DFT results

At the DFT-HSE06 level, selenium(II) bromide (Fd3̄m) shows a calculated bandgap of 0.06 eV. According to DFT-r2SCAN, Y₃Ni₂Ge₇ (Cmmm) has a germanium 4p occupation number per atom of 2.8 and a barycentre of the filled part of the Ge 4p band referenced to the Fermi energy of -3.53 eV. According to r2SCAN+rVV10, Rb₄AuI₂Br (P2/m) has an avg. Bader charge (Rb) of 0.82 e, an avg. Bader charge (Au) of -0.80 e, an avg. Bader charge (I) of -0.81 e and an avg. Bader charge (Br) of -0.84 e. At the DFT-r2SCAN level, SrAt2·2H2O (C2/c) shows an average electron effective mass of 0.23 m_0. At the DFT-r2SCAN level, Pt₉Al₂Sb (P4/mmm) shows an ε_2^inter(3 eV) of 20 and an ε_2^inter(5 eV) of 7.9. At the DFT-r2SCAN level, LiTlCrO₄ (P6₃) shows an electron density-of-states effective mass of 7.7 m_0, a conduction band effective density of states N_c at 300 K of 5.4e+20 cm⁻³, an energy offset of the second conduction band from the first of 0.06 eV, a hole effective mass m_h* of 4.3 m_0, a hole density-of-states effective mass of 5.5 m_0 and a 300 K effective density of valence-band states N_V of 3.2e+20 cm⁻³. According to r2SCAN+rVV10, Ga₂SbOCl₇ (P2₁/m) has an average QTAIM atomic volume of Ga of 10.3 Å³, an average QTAIM atomic volume of Sb of 21.7 Å³, an average QTAIM atomic volume of O of 15.0 Å³ and an average QTAIM atomic volume of Cl of 32.3 Å³. At the r2SCAN+SOC level, Tl₂PaTaO₈ (Cmmm) shows a valence-band spin splitting Δ_v of 0.00 meV, a valence-band spin-splitting coefficient α of 0.00 eV Å, a conduction-band spin splitting of 0.00 meV and a spin-splitting coefficient α_CB of 0.00 eV Å. According to DFT-r2SCAN, HfZr3BN3 (Pm-3m) has a bare conduction-electron plasma energy E_p of 5.46 eV, an energy of the lowest plasmon mode of 16.22 eV, a plasmonic quality factor −ε_1/ε_2 at 633 nm of 0.25, a solar energy absorption of an opaque layer of 41 %, a visible light transmittance of a 10 nm film of 43 % and an interband ε_2 averaged over 800–2500 nm of 27. At the DFT-r2SCAN level, Ti₄CAs₂N (P3̄m1) shows a real part of the relative permittivity at 633 nm of 3.3 and an imaginary part of the dielectric function at 633 nm of 20. According to r2SCAN+rVV10, P₄O₇S (P1̄) has a calculated minimum vertical gap between the valence and conduction bands of 4.42 eV. At the r2SCAN+rVV10 level, MnCrTe₄ (P2/m) shows an enthalpy of formation of -0.41 eV atom⁻¹. At the DFT-r2SCAN level, NdPmO₂S (P3m1) (remark: 4f levels left out) shows an energy above the convex hull of 1 meV/atom and a calculated density of 6.37 g/cm^3. At the DFT-r2SCAN level, LaTiGe (I4/mmm) shows an on-site magnetic moment m_La of 0.26 μ_B, an on-site magnetic moment m_Ti of 1.04 μ_B and an on-site magnetic moment m_Ge of -0.09 μ_B. According to DFT-r2SCAN, BaAgGa₂Si (Imm2) has a bare conduction-electron plasma energy E_p of 4.09 eV, a lowest of the three principal unscreened plasma energies of 3.34 eV, an energy of the lowest plasmon mode of 12.19 eV, a solar energy absorption of an opaque layer of 44 %, a visible light transmittance of a 10 nm film of 19 % and a bandwidth of hyperbolic dispersion of 0.00 eV. At the DFT-r2SCAN level, Ta₄V₂C₃S₃ (C2/c) shows an electric field gradient V_zz at V of 0.64 ×10²¹ V/m², an EFG asymmetry parameter η at the V site of 0.13, a magnitude of the V quadrupole coupling constant of 0.809 MHz and a max. NQR freq. (V) of 0.173 MHz. At the DFT-r2SCAN level, VRh₂Pt₈ (C2/m) shows a net spin moment of 0.13 Bohr magnetons per atom. According to DFT-r2SCAN, Hf₂TiNi₃PdAs₄ (Pm) has a palladium 4d occupation number per atom of 9.2, a barycentre of the filled part of the Pd 4d band referenced to the Fermi energy of -3.95 eV, an arsenic 4s occupation number per atom of 1.5, a barycentre of the filled part of the As 4s band referenced to the Fermi energy of -12.31 eV, an arsenic 4p occupation number per atom of 3.8 and a barycentre of the filled part of the As 4p band referenced to the Fermi energy of -4.48 eV. At the DFT-r2SCAN level, Mg₃AuZn₈ (R3m) shows a bare conduction-electron plasma energy E_p of 5.49 eV, a lowest of the three principal unscreened plasma energies of 5.43 eV, an energy of the lowest plasmon mode of 12.16 eV, a plasmonic quality factor −ε_1/ε_2 at 633 nm of 0.61, a solar energy absorption of an opaque layer of 25 % and a visible light transmittance of a 10 nm film of 10 %. According to DFT-r2SCAN, Zr8Co2Pd (C2/m) has an enthalpy of formation of -0.17 eV atom⁻¹. According to DFT-r2SCAN, Fr₂PdH₆ (Fm3̄m) has a cell volume per atom of 21.5 Å³ per atom. According to r2SCAN shifted to the HSE06 gap, AgPdInO4 (Imma) has a calculated absorption threshold measured from the band-gap energy of 0.66 eV, a lowest photon energy with direct absorption coefficient α_dir ≥ 10 μm⁻¹ of 2.17 eV, an α_direct at λ = 589 nm of 7.2 per μm and an ideal PCE at 0.5 μm absorber thickness (direct transitions only) of 14.5 %. According to DFT-r2SCAN, Fe₃RhAs₈ (P2/m) has a ρλ along the worst axis of 180 ×10⁻¹⁶ Ω m² and a spin polarization of the current of 11 %. According to DFT-r2SCAN, Hf5Al3 (P63/mcm) has a D(E_F) of 0.80 per eV per atom. At the DFT-r2SCAN level, Ti₆IrGa₅ (Immm) shows a minimum Ti–Ga interatomic distance of 2.73 Å, a minimum Ti–Ir interatomic distance of 2.74 Å and a NN Ga–Ga separation of 2.75 Å. At the r2SCAN+rVV10 level, Ba₂PdAgSb₂ (P6̄m2) shows a bulk modulus of 52 GPa. According to DFT-r2SCAN, Ba₃Sr₂Ca (Cmmm) has an average QTAIM atomic volume of Ba of 54.4 Å³, an average QTAIM atomic volume of Sr of 58.0 Å³ and an average QTAIM atomic volume of Ca of 70.8 Å³. At the r2SCAN+SOC level, CsAs₂S₄ (P1̄) shows a r2SCAN+SOC band gap of 1.97 eV. At the r2SCAN+rVV10 level, C₅H₁₂ClN (P2₁/c) shows a b-axis hole effective mass of 2.8 m_0, an effective mass of holes at 25° to the c-axis of 10 m_0 and a [101] hole mass of 16 m_0. At the r2SCAN+SOC level, Pb₂InBr₅ (P2₁/c) shows a valence-band spin splitting Δ_v of 0.00 meV, a valence-band spin-splitting coefficient α of 0.00 eV Å, a conduction-band spin splitting of 0.00 meV and a spin-splitting coefficient α_CB of 0.00 eV Å. At the DFT-HSE06 level, YAlCO (P6₃mc) shows a calculated minimum vertical gap between the valence and conduction bands of 3.11 eV and a calculated fundamental gap including spin–orbit effects of 2.20 eV. At the DFT-r2SCAN level, CaEu(OH)₂Br₂ (P3m1) shows an enthalpy of formation of -2.16 eV atom⁻¹.